Computed values

* ordered CdS0.25Se0.5Te0.25 [No. 119]: PBEsol volume per atom 23 Å3/atom
* Ga2SiO [No. 122]: SevenNet-l3i5 (machine-learned potential) volume per atom 17 Å3/atom